Calculated properties

Zn12Y (space group No. 139) was studied in r²SCAN, where its wavelength (dip in reflectance) equals 670 nm and its reflectance (dip in reflectance) equals 60 %.